formula, system, functional, remark, result
reaction Ru(cymene)(chd)* → Ru(cyclo[CH2CHCHCHCHCH])(cymene)* + H* on Ru(0001) precovered with 5.7 CO per nm², "1.59 nm² cell, chd: 1,3-cyclohexadiene, cymene: p-cymene", harmonic transition-state theory on RPBE//rev-vdW-DF2, "may be too fast, as any rise to the separated fragments isn't counted; the reactant is unbound in this method, so this means little", log10 of the forward rate constant in s⁻¹ (200 °C) 11.0; log10 of the forward rate constant in s⁻¹ (300 °C) 11.5; log10 of the forward rate constant in s⁻¹ (400 °C) 11.8
the reaction Al(C2H5)Cl2* → AlCl2* + C2H5* on Al-terminated NiAl(100), -, harmonic transition-state theory on r2SCAN+rVV10//rev-vdW-DF2, the same calculation in rev-vdW-DF2 missed its lab check on barriers, "log10 of the forward rate constant in s⁻¹ (200 °C) 6.1; log10 of the forward rate constant in s⁻¹ (300 °C) 7.1; log10 of the forward rate constant in s⁻¹ (400 °C) 7.8; log10 of the backward rate constant in s⁻¹ (300 °C, per site at unit coverages) 7.6; log10 of the reaction probability per collision from the gas (300 °C) 0.0"
the reaction SiH2Cl2* → SiH2Cl* + Cl* on Si-terminated TaSi2(10-12) precovered with 9.2 Cl per nm², 1.53 nm² cell, harmonic transition-state theory on RPBE//rev-vdW-DF2, "the surface itself rearranges; the layer rearranges into a lower form than its reference; it may split as it lands; the layer has a lower arrangement that the search missed; counts from the reactant's rearranged layer; the top may be too high, as its layer is in a higher form than the reactant's; may include a further rebuilding of the surface; the layer is metastable; only an estimate, as no saddle converged; the reactant is unbound in this method, so this means little", log10 of the forward rate constant in s⁻¹ (200 °C) -32.1; log10 of the forward rate constant in s⁻¹ (300 °C) -24.8; log10 of the forward rate constant in s⁻¹ (400 °C) -19.6
reaction Ir(EtCp)(chd)* → Ir(cyclo[C(CHCH3)CHCHCHCH])(chd)* + H* on Ir(211) precovered with 5.5 H per nm², "1.82 nm² cell, chd: 1,3-cyclohexadiene", harmonic transition-state theory on optB88-vdW//rev-vdW-DF2, "the same calculation in rev-vdW-DF2 missed its lab check on clean surfaces' barriers; an adsorbate's ring lies on the surface, and has nearly left its metal; may be too fast, as any rise to the separated fragments isn't counted", log10 of the forward rate constant in s⁻¹ (200 °C) 4.8; log10 of the forward rate constant in s⁻¹ (300 °C) 6.1; log10 of the forward rate constant in s⁻¹ (400 °C) 7.1
the reaction HCl* → Cl* + H* on Si/Ti-terminated Ti5Si3(0001), -, harmonic transition-state theory on RPBE//rev-vdW-DF2, the program warned about an electronic state; the saddle is mainly another motion than the bond's breaking, "log10 of the forward rate constant in s⁻¹ (200 °C) 12.8; log10 of the forward rate constant in s⁻¹ (300 °C) 12.8; log10 of the forward rate constant in s⁻¹ (400 °C) 12.8; log10 of the backward rate constant in s⁻¹ (300 °C, per site at unit coverages) -14.9; log10 of the reaction probability per collision from the gas (300 °C) -1.2"
the reaction SiHCH2CHCH2* → CH2CHCH2* + SiH* on Co/Si-terminated CoSi2(110), -, harmonic transition-state theory on optB88-vdW//rev-vdW-DF2, the same calculation in rev-vdW-DF2 missed its lab check on barriers; the surface itself rearranges, log10 of the forward rate constant in s⁻¹ (200 °C) 2.0; log10 of the forward rate constant in s⁻¹ (300 °C) 4.2; log10 of the forward rate constant in s⁻¹ (400 °C) 5.8
reaction Cu(dmap)2* → Cu(CH3N(CH3)CH2C(CH3)O)(dmap)* + H* on Al-terminated θ-CuAl2(001) precovered with 5.5 C2H5 per nm², "1.83 nm² cell, dmap: 1-dimethylamino-2-propoxide", harmonic transition-state theory on rev-vdW-DF2, "this method missed its lab check on clean surfaces' barriers; the surface itself rearranges; the layer rearranges into a higher form than its reference, and a lower one may exist; an adsorbed state may be short-lived; it may split as it lands; may be too fast, as any rise to the separated fragments isn't counted", log10 of the forward rate constant in s⁻¹ (200 °C) -7.4; log10 of the forward rate constant in s⁻¹ (300 °C) -3.7; log10 of the forward rate constant in s⁻¹ (400 °C) -1.1
"NiSi(010) surface step CH3CH(CH3)NH2(ad) → CH3CH(CH3)NH(ad) + H(ad) (Ni/Si-terminated, cell edges b < a < c)", -, harmonic transition-state theory on rev-vdW-DF2, this method missed its lab check on barriers, "log10 of the forward rate constant in s⁻¹ (200 °C) 7.4; log10 of the forward rate constant in s⁻¹ (300 °C) 8.3; log10 of the forward rate constant in s⁻¹ (400 °C) 9.0; log10 of the backward rate constant in s⁻¹ (300 °C, per site at unit coverages) 4.9; log10 of the reaction probability per collision from the gas (300 °C) 0.0"
"splitting of cyclo[CH(O)CHCH2CH2CHCH] into cyclohexa-1,3-diene and atomic oxygen on rhodium (100) (all species adsorbed)", "chd: 1,3-cyclohexadiene", harmonic transition-state theory on optB88-vdW//rev-vdW-DF2, the same calculation in rev-vdW-DF2 missed its lab check on barriers, "log10 of the forward rate constant in s⁻¹ (200 °C) 5.0; log10 of the forward rate constant in s⁻¹ (300 °C) 6.5; log10 of the forward rate constant in s⁻¹ (400 °C) 7.5; log10 of the backward rate constant in s⁻¹ (300 °C, per site at unit coverages) -0.4"
surface reaction CH3CHC* → CH2CHC* + H* on aluminum-terminated D023-ZrAl3(110), -, harmonic transition-state theory on optB88-vdW//rev-vdW-DF2, the same calculation in rev-vdW-DF2 missed its lab check on barriers, "log10 of the forward rate constant in s⁻¹ (200 °C) 1.1; log10 of the forward rate constant in s⁻¹ (300 °C) 3.2; log10 of the forward rate constant in s⁻¹ (400 °C) 4.6; log10 of the backward rate constant in s⁻¹ (300 °C, per site at unit coverages) 3.5"
reaction Sc(N(CH3)2)3* → Sc(CH3NCH2)(N(CH3)2)2* + H* on Al/Sc-terminated Al3Sc(111) precovered with 10.3 Sc per nm², surface cell area 2.03 nm², harmonic transition-state theory on optB88-vdW//rev-vdW-DF2, "the same calculation in rev-vdW-DF2 missed its lab check on clean surfaces' barriers; the program warned about an electronic state; may be too fast, as any rise to the separated fragments isn't counted", log10 of the forward rate constant in s⁻¹ (200 °C) 9.3; log10 of the forward rate constant in s⁻¹ (300 °C) 9.9; log10 of the forward rate constant in s⁻¹ (400 °C) 10.3; log10 of the reaction probability per collision from the gas (300 °C) 0.0
elementary step CHCHCHCHCCHCH* → CHCHCHCHC* + C2H2* over Al/Cu-terminated η2-CuAl(001) with lattice axes ordered b < c < a, -, harmonic transition-state theory on optB88-vdW//rev-vdW-DF2, "the same calculation in rev-vdW-DF2 missed its lab check on barriers; the surface itself rearranges; only an estimate, as no saddle converged", "log10 of the forward rate constant in s⁻¹ (200 °C) -6.3; log10 of the forward rate constant in s⁻¹ (300 °C) -2.9; log10 of the forward rate constant in s⁻¹ (400 °C) -0.4; log10 of the backward rate constant in s⁻¹ (300 °C, per site at unit coverages) -1.4"
the reaction CCHCHCC* → CHCHCC* + C* on Al/Ru-terminated RuAl(110), -, harmonic transition-state theory on rev-vdW-DF2, this method missed its lab check on barriers, "log10 of the forward rate constant in s⁻¹ (200 °C) -1.2; log10 of the forward rate constant in s⁻¹ (300 °C) 1.4; log10 of the forward rate constant in s⁻¹ (400 °C) 3.2; log10 of the backward rate constant in s⁻¹ (300 °C, per site at unit coverages) 2.1"
SiI2N(CH3)2_ads → SiIN(CH3)2_ads + I_ads on silicon-terminated Mo5Si3(110), -, harmonic transition-state theory on rev-vdW-DF2, this method missed its lab check on barriers, "log10 of the forward rate constant in s⁻¹ (200 °C) 11.7; log10 of the forward rate constant in s⁻¹ (300 °C) 11.9; log10 of the forward rate constant in s⁻¹ (400 °C) 12.0; log10 of the backward rate constant in s⁻¹ (300 °C, per site at unit coverages) 1.7"
SiH2Cl2(ads) → SiH2Cl(ads) + Cl(ads) on iPr-dad-precovered (0.6 nm⁻²) Co/Si-terminated CoSi(100), "1.56 nm² cell, iPr-dad: 1,4-diisopropyl-1,4-diazabutadiene", harmonic transition-state theory on RPBE//rev-vdW-DF2, "an adsorbed state may be short-lived; the barrier may be far too high, as the path may not begin at the reactant's lowest pose", log10 of the forward rate constant in s⁻¹ (200 °C) 5.5; log10 of the forward rate constant in s⁻¹ (300 °C) 6.7; log10 of the forward rate constant in s⁻¹ (400 °C) 7.6
the reaction CH2CH* → CH2C* + H* on Al-terminated Ni2Al3(10-11), -, harmonic transition-state theory on rev-vdW-DF2, this method missed its lab check on barriers, "log10 of the forward rate constant in s⁻¹ (200 °C) 6.2; log10 of the forward rate constant in s⁻¹ (300 °C) 7.4; log10 of the forward rate constant in s⁻¹ (400 °C) 8.3; log10 of the backward rate constant in s⁻¹ (300 °C, per site at unit coverages) 4.1"